DFT results

Task: estimate the r²SCAN + T-matrix and Boltzmann transport result for a tantalum substitutional on carbon (Ta_C) in β-silicon carbide (1E20 defects/cm3 of charge +1, Ta relaxes away from the ideal site, phonon scattering by carriers not included) (remark: this method missed its lab check on dopants that give free carriers; may not be converged in the phonon mesh).
Answer: lattice thermal conductivity at 300 K with defect scattering from the mass difference only 169 W m-1 K-1

Q: What does PBEsol (partly with r²SCAN force constants) + T-matrix and Boltzmann transport give for a lithium substitutional on gallium (Li_Ga) in zinc-blende gallium arsenide (F4̄3m, #216) ([defect] = 1×10²⁰ cm⁻³, q = -2, ignoring scattering from mobile carriers) (remark: the same calculation in r2SCAN missed its lab check on dopants that give free carriers; the defect's scattering is probably a little low; the change in the bonds probably reaches beyond the atoms calculated; from a small supercell, whose images affect the defect strongly)?
A: The κL (300 K, defect IFC perturbation only) is 19.5 W m-1 K-1.

Q: What does HSE06 (partly with r²SCAN force constants) + T-matrix and Boltzmann transport give for Ge on Al's site in wurtzite AlN (P63mc) (charge -1, no free-carrier scattering, 1e20 defects/cm³, averaged over directions) (remark: the same calculation in r2SCAN missed its lab check on dopants that give free carriers; the defect's scattering is probably a little low)?
A: The κL (300 K, defect IFC perturbation only) is 128 W m-1 K-1.

Task: estimate the PBEsol (partly with r²SCAN force constants) + T-matrix and Boltzmann transport result for an interstitial chromium atom (Crᵢ) in c-silicon (1 × 10^20 defects per cm^3, each with charge +1 and 5 unpaired electrons, no phonon scattering by free carriers) (remark: the same calculation in r2SCAN missed its lab check on dopants that give free carriers; leaves out scattering by the defect's spin or reorientation).
Answer: lattice thermal conductivity at 300 K with a boundary scattering length of 20 nm 11.6 W m-1 K-1, lattice thermal conductivity at 300 K with a boundary scattering length of 100 nm 21.6 W m-1 K-1 and lattice thermal conductivity at 300 K with a boundary scattering length of 1000 nm 36.3 W m-1 K-1

Q: What does PBEsol (partly with r²SCAN force constants) + T-matrix and Boltzmann transport give for C on B's site in cubic BAs (F-43m) (neutral, 1 unpaired electron) (remark: the same calculation in r2SCAN missed its lab check; leaves out scattering by the defect's spin or reorientation; rough, as its electronic state depends on the k-points; sensitive to a small gap between the defect's levels)?
A: The lattice thermal conductivity at 300 K for a defect concentration of 1 × 10¹⁷ cm⁻³ is 1250 W m-1 K-1, the κph (T = 300 K, n_def = 1 × 10¹⁸ cm⁻³) is 1170 W m-1 K-1, the lattice thermal conductivity κl (300 K, 1e19 defects/cm³) is 769 W m-1 K-1, the 300 K lattice thermal conductivity at a defect density of 1E20 cm-3 is 247 W m-1 K-1 and the 300 K lattice thermal conductivity at a defect density of 1E21 cm-3 is 82.5 W m-1 K-1.

Task: estimate the PBEsol (partly with r²SCAN force constants) + T-matrix and Boltzmann transport result for Y on C's site in C (Fd-3m) (neutral, 1 unpaired electron, 1e20 defects/cm³) (remark: the same calculation in r2SCAN missed its lab check; leaves out scattering by the defect's spin or reorientation; from a small supercell, whose images affect the defect strongly; rough, as an atom is too loosely held to be harmonic; rough, as its distortion may be an artifact of one k-point).
Answer: lattice thermal conductivity at 300 K with defect scattering from the mass difference only 570 W m-1 K-1 and κL (300 K, defect IFC perturbation only) 331 W m-1 K-1

Q: What does PBEsol (partly with r²SCAN force constants) + T-matrix and Boltzmann transport give for a rhodium substitutional on gallium (Rh_Ga) in hexagonal gallium nitride (charge state +2, free-carrier scattering neglected, directionally averaged) (remark: the same calculation in r2SCAN missed its lab check on dopants that give free carriers; the defect's scattering is probably a little low; from a small supercell, whose images affect the defect strongly)?
A: The lattice thermal conductivity at 300 K for a defect concentration of 1 × 10¹⁷ cm⁻³ is 224 W m-1 K-1, the κph (T = 300 K, n_def = 1 × 10¹⁸ cm⁻³) is 221 W m-1 K-1, the lattice thermal conductivity κl (300 K, 1e19 defects/cm³) is 197 W m-1 K-1, the 300 K lattice thermal conductivity at a defect density of 1E20 cm-3 is 122 W m-1 K-1 and the 300 K lattice thermal conductivity at a defect density of 1E21 cm-3 is 55.6 W m-1 K-1.

Task: estimate the PBEsol (partly with r²SCAN force constants) + T-matrix and Boltzmann transport result for interstitial Fe in beta-Ga2O3 (C2/m) (charge +1, 3 unpaired electrons, no free-carrier scattering, 1e20 defects/cm³, averaged over directions) (remark: the same calculation in r2SCAN missed its lab check on dopants that give free carriers; the defect's scattering is probably a little low; leaves out scattering by the defect's spin or reorientation; rough, as an atom is too loosely held to be harmonic).
Answer: lattice thermal conductivity at 300 K with a boundary scattering length of 20 nm 4.92 W m-1 K-1, lattice thermal conductivity at 300 K with a boundary scattering length of 100 nm 7.45 W m-1 K-1 and lattice thermal conductivity at 300 K with a boundary scattering length of 1000 nm 10.6 W m-1 K-1